First-principles data

Calculations on an O atom (bonded to 2 Ga and 1 Zn; 2.74 Å from the defect) at interstitial H (charge -1; as H on metal; nearest metals Zn at 1.7 Å, Zn at 1.8 Å, Zn at 2.9 Å, In at 3.0 Å and Ga at 3.6 Å) in low-density a-InGaZnO4 (ρ = 5.24 g/cm³) with DFT-r2SCAN (remark: such values missed their lab check; a learned potential made the glass; usually not the lowest form at this charge; includes a lasting rearrangement of the glass) yield a quadrupole coupling C_Q of ¹⁷O of 5.77 MHz and a field-gradient asymmetry η of 0.75. With rev-vdW-DF2, we obtain for CH2C(C)CH adspecies on the Si termination of tetragonal MoSi2(112) (remark: the surface itself rearranges) a shortest bond from adsorbate C to surface Si of 1.87 Å, a shortest bond from adsorbate C to surface Mo of 2.29 Å, a longest C-C bond length within the adsorbate of 1.52 Å and a C-H bond length within the adsorbate of 1.10 Å. With HSE06 on r2SCAN geometries, we obtain for a Zn atom (bonded to 3 O at 1.86 to 1.97 Å) in non-crystalline In-Zn oxide of metal composition In:Zn = 1:3 (pristine structure from quench run 1) (remark: such values missed their lab check; a learned potential made the glass) a quadrupole coupling C_Q of ⁶⁷Zn of 56.1 MHz. With BEEF-vdW on rescaled rev-vdW-DF2 geometries, we obtain for H at a subsurface interstitial site of the Al/Ir-terminated IrAl(110) surface (H adlayer at 9.8 at./nm² (5 at./cell), most weakly held atom buried at its energetically preferred site no more than 2.15 Å down, rest of the layer still on the surface) (remark: the same calculation in rev-vdW-DF2 missed its lab check on pure metals) an energy relative to H on the surface of 1.29 eV. Calculations on an In atom (bonded to 5 O; 2.69 Å from the defect) at an O vacancy (charge 0; the missing O was bonded to 1 In and 2 Ga; nearest metals Ga at 1.5 Å, Ga at 1.6 Å, In at 2.7 Å, Zn at 3.3 Å and In at 3.5 Å) in amorphous In-Ga-Zn oxide (In:Ga:Zn = 1:3:2) with DFT-r2SCAN (remark: not checked against measurements; a learned potential made the glass; with the core hole its sign may differ) yield an initial-state In 1s binding-energy shift (relative to its element's mean in the defect-free film) of 0.54 eV and an initial-state In 1s binding-energy shift (relative to the same atom without the defect) of 0.24 eV. Calculations on the recoil ejection of Si(OH)2 from the surface of α-quartz SiO2(0001) with 9.7 geminal silanols per nm² (kick along the outward normal to the group Si(OH)2 as a whole, which has 2 Si-O bonds to the surface and whose Si lies 1.00 Å below the highest atom, 1.44 nm² cell at 0 K, one trajectory after a recoil of 17.04 eV) with r2SCAN molecular dynamics (remark: may be off, as the trajectory didn't conserve energy well) yield a gain in potential energy (at 183.05 fs) of 11.43 eV, a gain in potential energy (at 254.7 fs) of 12.50 eV and a gain in potential energy (at 310.47 fs) of 11.25 eV. With LDA on r2SCAN+rVV10 geometries, we obtain for a freestanding (010)-oriented HfO2 thin film 6 cation layers thick, cut from the ferroelectric orthorhombic Pca2_1 phase (polar axis along c, 1 HCl adsorbed on each surface per 26 Å² cell) (remark: not checked against measurements) a surface energy (mean of both faces, relative to the crystal and free HCl at 0 K) of 0.73 J/m2, an energy relative to the bulk monoclinic (P21/c) phase and free HCl at 0 K of 249.1 meV per cation, an energy of the crystal that it was cut from relative to the bulk monoclinic (P21/c) phase of 48.6 meV per cation and an energy change from the bare film (per HCl taken up, negative if favorable) of -2.298 eV. Calculations on a top Co atom (originally bonded to 5 O) carrying 1 HCOO (the surface has 1 H on its O atoms) on clean CoO(100) surface (1.42 nm² surface cell) with r2SCAN+rVV10 yield a Bader charge of the Co atom of 1.34 e, a total Bader charge of the ligands of -0.76 e, an outward displacement of the Co atom of 0.13 Å, a length of the Co atom's shortest bond to the surface of 2.06 Å and a number of the Co atom's remaining bonds to the surface of 4. Calculations on the reaction SiCl2N(CH3)2* → N(CH3)2* + SiCl2* on Si-terminated PtSi(011) (axes b < a < c) with harmonic transition-state theory on rev-vdW-DF2 (remark: this method missed its lab check on barriers) yield a log10 of the forward rate constant in s⁻¹ (200 °C) of 6.5, a log10 of the forward rate constant in s⁻¹ (300 °C) of 7.7, a log10 of the forward rate constant in s⁻¹ (400 °C) of 8.5 and a log10 of the backward rate constant in s⁻¹ (300 °C, per site at unit coverages) of 6.2. With rev-vdW-DF2//r2SCAN+rVV10, we obtain for the reaction [C4H12NSi]* + Mo(C6H6)2 → [C4H12NSi]Mo(C6H6)* + C6H6 at a full inhibitor layer of bis(dimethylamino)dimethylsilane (bound by SiMe2(NMe2)2 + H* → SiC4H12N* + C2H7N; 1.8 per nm²) on amorphous Al2O3 surface bearing 7.2 OH groups per nm² (1.11 nm² supercell) (remark: not checked against measurements; from a constrained structure, not a true saddle; one patch of a glass that a learned potential made; the slab has a lower form; the true top may be higher) an activation barrier (from the adsorbed state) of 2.36 eV. With RPBE on rev-vdW-DF2 geometries, we obtain for one Pd atom on defect-free freestanding single-layer 1H-NbS2 (remark: the same calculation in r2SCAN+rVV10 missed its lab check) a binding energy (at its deepest site, against the free atom, positive if bound) of 2.45 eV and an energy relative to the free atom (at the transition state for passing through) of 0.64 eV. With r2SCAN+rVV10 on rescaled rev-vdW-DF2 geometries, we obtain for one Ga atom in Ru(10-10) (substitutional site, top surface layer) (remark: the same calculation in rev-vdW-DF2 missed its lab check on pure metals) a substitution energy (Ga taken from gaseous GaH3 minus 3/2 H2, Ru returned to solid Ru) of -3.37 eV and a segregation energy (from the like site 4.6 Å deep, negative if this site is favored) of -1.73 eV. Calculations on Ga,Sc-codoped polar orthorhombic (Pca2_1) ZrO2 with Ga on 3.12% and Sc on 3.12% of the cation sites and compensating vacancies on 1.56% of the O sites (fully relaxed (zero stress), one Zr30GaScO63 SQS realization, single ferroelectric domain, Voigt axes 1 ∥ long lattice vector and 3 ∥ P counted from fluorite) with DFT-r2SCAN (remark: not checked against measurements) yield an elastic constant C11 of 327 GPa, an elastic constant C22 of 378 GPa, an elastic constant C33 of 382 GPa, an elastic constant C23 of 126 GPa, an elastic constant C13 of 99 GPa and an elastic constant C12 of 128 GPa. With r2SCAN+rVV10, we obtain for the reaction Si-O + H2O → Si-OH + H-O of one molecule with one Si-O bond in amorphous SiOₓ with x = 1.5 (modelled as Si44O66) (at one 1.64 Å bond picked for a low transition state, with the attacked Si bonded to 3 O and 1 Si, and the leaving O to 2 Si at an angle of 141° to the bond, in the product) (remark: the glass is a bond-switching model) a Bader charge of the attacked Si of 2.38 e, a Bader charge of the leaving O of -1.49 e, a Bader charge of the molecule's O of -1.47 e and a Bader charge of the transferred H of 0.67 e. With ωB97M-V//ωB97X-D3(BJ), we obtain for gaseous W(NHSiH2NHSiH2Cl)Cl4 a ground-state spin multiplicity of 2. Calculations on hydrolysis of the Si–N bond in the silicon nitride cluster model Si(NHSiH3)2(NH2)-NH2 by water in aqueous solution (in pure water, 3 extra waters treated explicitly, associative pathway other than the most favorable one found) with PBE0-D3(BJ)/SMD//B3LYP-D4 (remark: this method missed its lab check; ωB97M-V's Si-N barriers are far below those from measured etch rates) yield a Gibbs energy barrier at 25 °C (largest rise from the reactants or any minimum reached first) of 74.8 kJ/mol. With r2SCAN+rVV10, we obtain for AlCl3 adsorbed on TiN(111) terminated by a complete O layer on the sites of the next N layer (adsorbed without dissociation, 1.08/nm²) (remark: an idealized termination; a bond of the surface opens) a net Bader charge on the adsorbate of 0.17 e and a work function change on adsorption of -0.02 eV. Calculations on the gas-phase dissociative ionization e⁻ + InHBr2 → InHBr⁺ + Br + 2 e⁻ with PBE0-D3(BJ)//ωB97X-D3(BJ) (remark: not checked against measurements) yield a thermochemical threshold energy at 0 K of 10.64 eV. With DFT (LDA), we obtain for a rutile TiO2/ZrO2 (001) superlattice (3/3 cation-layer stacking, stress-free Amm2 structure, axes of the ideal rutile cell, a ≤ b) (remark: the same calculation in PBEsol on the r2SCAN+rVV10 structure missed its lab check) an optical permittivity along a of 5.96, an optical permittivity along b of 5.96 and an optical permittivity along c of 6.78. With HSE06 on r2SCAN geometries, we obtain for an O atom (bonded to 2 Ga and 1 Zn at 1.83 to 1.98 Å) in non-crystalline Ga-Zn oxide of metal composition Ga:Zn = 1:1 (pristine structure from quench run 2) (remark: such values missed their lab check; a learned potential made the glass) a quadrupole coupling C_Q of ¹⁷O of 4.04 MHz. With DFT-r2SCAN, we obtain for interstitial Ta at the 90° Shockley partial in Si (Fd-3m) (Burgers vector 1/6⟨112⟩, line along ⟨110⟩, glide plane (111), core structure: glide set, with the double-period reconstruction, one defect per 15.4 Å of line) (remark: this method missed its lab check) a binding energy to the dislocation (positive if they attract, charge 0) of 0.80 eV, a binding energy to the dislocation (positive if they attract, charge +1) of 0.77 eV and a binding energy to the dislocation (positive if they attract, charge -1) of 0.79 eV. Calculations on gaseous SiCl3(NCO) (name: trichloro(isocyanato)silane) with ωB97M-V without VV10//ωB97X-D3(BJ) yield a dipole moment of 0.47 D. With DFT-r2SCAN, we obtain for a single Li atom inserted into an amorphous SiCN:H network with 21 at.% H (charge state +1, ground-state site in each structural model, averaged over models) (remark: the glass is a bond-switching model; the guest binds to a flaw of the glass in some cells) a Bader charge of Li of 0.89 e and a net spin moment of 0 μB. Calculations on Si dangling bond back-bonded to two N and one O near the Si2N2O/Si(001) interface (distance from interface 1 into the amorphous Si2N2O: 3.5 Å) with DFT-HSE06 (remark: one site in one model; one charge is only metastable; this method missed its lab check) yield a transition level above valence band of Si (+1/0) of -0.45 eV, a transition level below conduction band of Si (+1/0) of 1.57 eV, a transition level above valence band of amorphous Si2N2O (+1/0) of 1.18 eV, a transition level below conduction band of amorphous Si2N2O (+1/0) of 3.83 eV, a transition level above valence band of Si (0/-1) of 1.35 eV and a transition level below conduction band of Si (0/-1) of -0.23 eV. With harmonic transition-state theory on optB88-vdW//rev-vdW-DF2, we obtain for Mo((CH3)3CN)(NH3)* dissociation to Mo(NH3)* + (CH3)3CN* on β-Mo2N(001) (Mo/N-terminated) (remark: the same calculation in rev-vdW-DF2 missed its lab check on barriers; the program warned about an electronic state; the barrier may be too low, as DFT didn't follow the whole path) a log10 of the forward rate constant in s⁻¹ (200 °C) of 3.9, a log10 of the forward rate constant in s⁻¹ (300 °C) of 5.6, a log10 of the forward rate constant in s⁻¹ (400 °C) of 6.9 and a log10 of the backward rate constant in s⁻¹ (300 °C, per site at unit coverages) of 6.0. With harmonic transition-state theory on r2SCAN+rVV10//rev-vdW-DF2, we obtain for splitting of chemisorbed CH3CH(CH2)NC(CH3)NCH(CH3)CH3 into adsorbed CH3CH(CH3)NC(CH3)NC(CH2)CH3 and a hydrogen adatom on Al-terminated θ-CuAl2(001) (remark: the same calculation in rev-vdW-DF2 missed its lab check on barriers) a log10 of the forward rate constant in s⁻¹ (200 °C) of 4.3, a log10 of the forward rate constant in s⁻¹ (300 °C) of 5.8, a log10 of the forward rate constant in s⁻¹ (400 °C) of 6.9 and a log10 of the backward rate constant in s⁻¹ (300 °C, per site at unit coverages) of 7.5. Calculations on the As–Rb pair (neutral atoms, isolated) (lowest-energy state found, zero impact parameter, as a function of c.m. collision energy) with scalar-relativistic ωB97M-V (remark: not checked against measurements) yield a distance of closest approach (at 1000 eV) of 0.616 Å and a distance of closest approach (at 3000 eV) of 0.4306 Å. With dielectric-dependent range-separated hybrid r2SCAN, we obtain for the OH-on-Se defect in unsupported monolayer GaSe a most stable charge with Fermi level in mid gap of 1 e, a highest stable charge of 1 e and a lowest stable charge of -1 e. With RPBE on r2SCAN geometries, we obtain for Ta migration by the vacancy mechanism in Ta4N3 (I4/mmm) (an ordered alloy, self-diffusion) (remark: not checked against measurements; activation energies built on it missed their lab check) a migration barrier (within the (001) plane) of 3.46 eV and a upper bound on the migration barrier (in all three dimensions) of 4.62 eV. With r2SCAN + T-matrix and Boltzmann transport, we obtain for Mg_B in BN (F-43m) (charge state +1, 2 unpaired electrons, free-carrier scattering neglected, defect concentration 1 × 10²⁰ cm⁻³) (remark: this method missed its lab check on dopants that give free carriers; the defect's scattering is probably a little low; leaves out scattering by the defect's spin or reorientation; rough, as its spin state depends on the k-points; sensitive to a small gap between the defect's levels) a lattice thermal conductivity at 200 K of 614 W/(m K), a lattice thermal conductivity at 400 K of 298 W/(m K) and a lattice thermal conductivity at 600 K of 245 W/(m K). With DFT-HSE06, we obtain for C on O's site in wurtzite ZnO (P63mc) (charge +1, spin 3/2, about C3v symmetry, nucleus: C with 4 Zn at 2.14 to 2.17 Å, part of the defect and with the most spin) (remark: this charge is never the stable one) a principal ¹³C hyperfine value (smallest in size) of 20.4 MHz, a principal ¹³C hyperfine value (middle in size) of 20.4 MHz, a principal ¹³C hyperfine value (largest in size) of 21.1 MHz and a core-polarization part of the isotropic ¹³C hyperfine coupling of -75.4 MHz. Calculations on Si_i in As2Se3 (C2/m) with r2SCAN+rVV10 with HSE06 band edges (remark: a charge may not be stable; a lower state may be missing; this method missed its lab check) yield a transition level above valence band (+4/+2) of 0.04 eV and a transition level below conduction band (+4/+2) of 1.02 eV.